DFT results

formula, space group, case, functional, result
Cu2ZrSn, P6_3/mmc, (11-20) surface plane, DFT (r2SCAN), ΔE_ads(H2O) at the r²SCAN level -1.13 eV; ΔE_ads(NH3) at the r²SCAN level -1.44 eV; r²SCAN relative adsorption energy ΔΔE_ads(H2O − NH3) 0.303 eV
BaMg2Ag3, Cmcm, (110) surface, DFT (r2SCAN), ΔE_ads(H2O) at the r²SCAN level -0.70 eV; ΔE_ads(NH3) at the r²SCAN level -0.72 eV; r²SCAN relative adsorption energy ΔΔE_ads(H2O − NH3) 0.017 eV
LiCu3, I4/mmm, (1 1 2) surface plane, DFT (r2SCAN), ΔE_ads(H2O) at the r²SCAN level -0.63 eV; ΔE_ads(NH3) at the r²SCAN level -0.68 eV; r²SCAN relative adsorption energy ΔΔE_ads(H2O − NH3) 0.047 eV
NbMo, Pm-3m, (1 1 0) surface plane, DFT (r2SCAN), ΔE_ads(H2O) at the r²SCAN level -0.60 eV; ΔE_ads(NH3) at the r²SCAN level -0.88 eV; r²SCAN relative adsorption energy ΔΔE_ads(H2O − NH3) 0.279 eV
Ti5NbO12, C2/m, (010) surface, DFT (r2SCAN), ΔE_ads(H2O) at the r²SCAN level -0.96 eV
Sc3MgCo2, P4/mmm, (0 0 1) surface plane, DFT (r2SCAN), ΔE_ads(H2O) at the r²SCAN level -0.79 eV; ΔE_ads(NH3) at the r²SCAN level -0.87 eV; r²SCAN relative adsorption energy ΔΔE_ads(H2O − NH3) 0.084 eV
FeCo3, Pm-3m, (1 1 1) surface plane, DFT (r2SCAN), ΔE_ads(H2O) at the r²SCAN level -0.65 eV; ΔE_ads(NH3) at the r²SCAN level -1.09 eV; r²SCAN relative adsorption energy ΔΔE_ads(H2O − NH3) 0.442 eV
L21 ScCu2Al, -, "(1 1 1) surface plane, slab: large", DFT (r2SCAN), ΔE_ads(H2O) at the r²SCAN level -1.01 eV; ΔE_ads(NH3) at the r²SCAN level -1.07 eV; r²SCAN relative adsorption energy ΔΔE_ads(H2O − NH3) 0.060 eV